Calculated properties

crystal & space group & system & method & remark & result & lab value \\
\hline
TlOBr & Pmmn & - & PBEsol+D3(BJ) & - & B$_{0}$ 44 GPa & - \\
GaAlSe2 & P-6m2 & -1% biaxial strain in the (0001) plane & DD-r²SCANH & - & energy at which optical absorption first reaches 10 per micrometre 3.953 eV; R(589 nm) 20.08 %; index of refraction n for 589 nm light 2.624; 589 nm extinction coefficient 0.000; index of refraction n for 193 nm light 2.692; 193 nm extinction coefficient 2.196 & - \\
La$_{3}$ScAl$_{5}$Ga$_{6}$ & F222 & - & SG4 & doubtful: it includes the strain energy of another functional's geometry & formation enthalpy -0.6 eV/atom & - \\
ScAgCu$_{2}$F$_{8}$ & I$\bar{4}$ & +3.6% (001) biaxial strain & SCAN+rVV10 & - & net magnetization 0.2 μB per atom & - \\
α-bismuth ferrite & - & +5.4% shear, axes [0001] and [11$\bar{2}$0] & DFT-PBEsol & doubtful: two programs disagree under PBEsol & harmonic average of the effective mass of holes over crystal directions 2.611 m_0 & - \\
Co2Pt2Ni3Al7 & P4/mmm & - & DFT-r2SCAN & - & B$_{0}$ 191 GPa & - \\
Sc$_{3}$Ti$_{2}$N$_{4}$ & R$\bar{3}$m & - & PET-OMAD-S (machine-learned potential) & - & formation enthalpy -1.8 eV/atom & - \\
BaPb$_{3}$ & R$\bar{3}$m & +1.6% (0001) biaxial strain & DFT-PBEsol & - & volume 33 Å³ per atom & - \\
chalcopyrite silver gallium sulfide & - & - & RS-DDH & - & calculated minimum direct band gap 2.177 eV & band gap = 2.64 eV (chalcopyrite, 298 K, direct) \\
Y$_{3}$CoO & P4/mbm & - & DFT-PBEsol & - & lowest optical-branch frequency at the BZ center (negative for an imaginary mode) 52.94 1/cm & - \\
BaSrPt$_{2}$Zn$_{3}$ & Cm & with the lattice vectors of BaSrPt$_{2}$Al$_{3}$ & DFT-r2SCAN & - & density of states N(E) averaged over approximately E$_{F}$ ± 0.2 eV 0.479 states/eV per atom & - \\
ordered Hg$_{0.2}$Zn$_{0.8}$S$_{0.4}$Se$_{0.6}$ & R3m & -1.6% (10$\bar{1}$0) biaxial strain & DFT-PBEsol & - & volume 22 Å³ per atom & - \\
AuNi2VS4 & P-42m & - & PET-OMat-S (machine-learned potential) & - & volume 20 Å³ per atom & - \\
CaPb$_{3}$Ge$_{2}$O$_{8}$ & C2 & uniaxial strain ε = +1% along [010] & DFT-HSE06 & doubtful & CBM effective mass 1.21 m_0 & - \\
IrNi$_{3}$Ge$_{2}$ & P3m1 & - & DFT (LDA) & doubtful: it includes the strain energy of another functional's geometry & formation enthalpy -0.3 eV/atom & - \\
Mg$_{2}$CdAs$_{2}$O$_{8}$ & P$\bar{1}$ & - & MN12-SX & - & calculated minimum direct band gap 4.619 eV & - \\